First-principles data

InP (001) (2x4 mixed-dimer reconstruction, otherwise clean), reaction C(CH3)3* → H* + CH2C(CH3)2(g) (β-hydride elimination; the group's β H atom goes to a surface P atom that is bonded to its site) at the two atoms of one dimer (In-C(CH3)3 and bare P), 2.77 nm² cell
functional: transition-state theory on r²SCAN+rVV10
remark: not checked against measurements
base-10 logarithm of the barrier-crossing rate constant in s⁻¹ at 400 °C: 5.2
base-10 logarithm of the barrier-crossing rate constant in s⁻¹ at 550 °C: 6.6
base-10 logarithm of the barrier-crossing rate constant in s⁻¹ at 700 °C: 7.6